First-principles data

r²SCAN gives K3GeO3(NH2) (P-1) (at 300 K) a lattice thermal conductivity within one 100 nm grain (a) of 1.4 W/(m K), a lattice thermal conductivity within one 100 nm grain (b) of 1.5 W/(m K) and a lattice thermal conductivity within one 100 nm grain (c) of 1.2 W/(m K).
r2SCAN+U predicts that monoclinic SrW₂O₆ (C2/m, #12) (absolute temperature 300 K) has a lattice thermal conductivity within one 100 nm grain (a) of 3.8 W/(m K), a lattice thermal conductivity within one 100 nm grain (b) of 4.4 W/(m K) and a lattice thermal conductivity within one 100 nm grain (c) of 2.2 W/(m K).
r²SCAN predicts that monoclinic Ca₃IrO₆ (P2₁/c, #14) (absolute temperature 300 K) has a lattice thermal conductivity within one 100 nm grain (a) of 2.2 W/(m K), a lattice thermal conductivity within one 100 nm grain (b) of 2.4 W/(m K) and a lattice thermal conductivity within one 100 nm grain (c) of 2.5 W/(m K).
r2SCAN+U predicts that olivine LiNiAsO₄ (absolute temperature 300 K) has a lattice thermal conductivity within one 100 nm grain (a) of 2.8 W/(m K), a lattice thermal conductivity within one 100 nm grain (b) of 4.0 W/(m K) and a lattice thermal conductivity within one 100 nm grain (c) of 3.5 W/(m K).
r2SCAN+U gives triclinic FeSnF₆ (P-1, #2) (absolute temperature 300 K) a lattice thermal conductivity within one 100 nm grain (a) of 3.0 W/(m K), a lattice thermal conductivity within one 100 nm grain (b) of 3.1 W/(m K) and a lattice thermal conductivity within one 100 nm grain (c) of 3.7 W/(m K).
r²SCAN predicts that hexagonal Sr₃AlN₃ (P6₃/m, #176) (absolute temperature 300 K) has a lattice thermal conductivity within one 100 nm grain (a) of 2.5 W/(m K), a lattice thermal conductivity within one 100 nm grain (b) of 2.5 W/(m K) and a lattice thermal conductivity within one 100 nm grain (c) of 4.2 W/(m K).
r²SCAN predicts that orthorhombic MgAuO₂ (Cmmm, #65) (absolute temperature 600 K) has a lattice thermal conductivity within one 100 nm grain (a) of 4.7 W/(m K), a lattice thermal conductivity within one 100 nm grain (b) of 3.1 W/(m K) and a lattice thermal conductivity within one 100 nm grain (c) of 6.7 W/(m K).
r²SCAN predicts that tetragonal TaO₂ (tantalum dioxide) (I4₁/a, #88) (absolute temperature 600 K) has a lattice thermal conductivity within one 100 nm grain (a) of 3.1 W/(m K), a lattice thermal conductivity within one 100 nm grain (b) of 3.1 W/(m K) and a lattice thermal conductivity within one 100 nm grain (c) of 4.4 W/(m K).
r2SCAN+rVV10 gives monoclinic Cs₂Ga₂As₂O (C2/m, #12) (absolute temperature 300 K) a lattice thermal conductivity within one 100 nm grain (a) of 2.3 W/(m K), a lattice thermal conductivity within one 100 nm grain (b) of 2.2 W/(m K) and a lattice thermal conductivity within one 100 nm grain (c) of 1.2 W/(m K).
r2SCAN+rVV10 predicts that rhombohedral Ga₂ZrI₆ (R-3, #148) (absolute temperature 300 K) has a lattice thermal conductivity within one 100 nm grain (a) of 0.56 W/(m K), a lattice thermal conductivity within one 100 nm grain (b) of 0.56 W/(m K) and a lattice thermal conductivity within one 100 nm grain (c) of 0.23 W/(m K).
r²SCAN gives orthorhombic KNaS (Pnma, #62) (absolute temperature 300 K) a lattice thermal conductivity within one 100 nm grain (a) of 1.5 W/(m K), a lattice thermal conductivity within one 100 nm grain (b) of 2.0 W/(m K) and a lattice thermal conductivity within one 100 nm grain (c) of 1.6 W/(m K).
r2SCAN+rVV10 gives monoclinic MgMnGa₄Se₈ (C2, #5) (absolute temperature 300 K) a lattice thermal conductivity within one 100 nm grain (a) of 2.7 W/(m K), a lattice thermal conductivity within one 100 nm grain (b) of 4.0 W/(m K) and a lattice thermal conductivity within one 100 nm grain (c) of 2.6 W/(m K).
r²SCAN predicts that SrCaGaGeN (P21/m) (at 600 K) has a lattice thermal conductivity within one 100 nm grain (a) of 1.4 W/(m K), a lattice thermal conductivity within one 100 nm grain (b) of 2.0 W/(m K) and a lattice thermal conductivity within one 100 nm grain (c) of 0.93 W/(m K).
r²SCAN predicts that ZnAl2SeS3 (P1) (at 600 K) has a lattice thermal conductivity within one 100 nm grain (a) of 2.8 W/(m K), a lattice thermal conductivity within one 100 nm grain (b) of 2.9 W/(m K) and a lattice thermal conductivity within one 100 nm grain (c) of 3.2 W/(m K).
r²SCAN predicts that trigonal CdAs₂O₆ (cadmium metaarsenate) (P-31m, #162) (absolute temperature 300 K) has a lattice thermal conductivity within one 100 nm grain (a) of 11 W/(m K), a lattice thermal conductivity within one 100 nm grain (b) of 11 W/(m K) and a lattice thermal conductivity within one 100 nm grain (c) of 4.1 W/(m K).
r²SCAN gives trigonal Eu₂H₃Cl (P-3m1, #164) (absolute temperature 300 K) a lattice thermal conductivity within one 100 nm grain (a) of 2.9 W/(m K), a lattice thermal conductivity within one 100 nm grain (b) of 2.9 W/(m K) and a lattice thermal conductivity within one 100 nm grain (c) of 1.3 W/(m K).